DFT results

[r2SCAN on r2SCAN+rVV10 geometries] porous organosilica glass (SiCOH) with Me/Si = 2/3 (simulation cell: Si27C18O45H54), reaction Si-CH3 + HBr → Si-Br + CH4 of one molecule with one Si-CH3 bond, one representative site, d(Si–C) = 1.84 Å, attacked Si bound to 3 O + 1 C, leaving C to 3 H + 1 Si, ∠Si–C–X = 110°, 111°, 111° (remark: the same calculation in r2SCAN+rVV10 missed its lab check on reaction energies; the glass is a bond-switching model): ΔE_rxn (vs. free molecule + empty glass, by-product removed to the gas phase, negative = favourable) = -0.95 eV
[rev-vdW-DF2 on r2SCAN+rVV10 geometries] hydrogenated amorphous silicon carbide (a-SiC:H, 42 at.% H, Si40C44H60 cell), reaction Si-CH3 + H2S → Si-SH + CH4 of one molecule with one Si-CH3 bond, for cleavage of one typical Si–C bond of length 1.89 Å, Si center bound to 4 C, departing C bound to 3 H and 1 Si, angles at C of 111°, 111° and 112° to the bond (remark: the same calculation in r2SCAN+rVV10 missed its lab check on reaction energies; the glass is a bond-switching model): ΔE_rxn (vs. free molecule + empty glass, by-product removed to the gas phase, negative = favourable) = -0.88 eV